DFT results

hybrid DFT (HSE06) gives an atomically thin sheet of ordered Al0.5Ga0.5Se0.5S0.5 (remark: doubtful: it includes the strain energy of another functional's geometry) an energy of mixing from Al2SeS and Ga2SeS as such sheets of -23.22 meV/atom.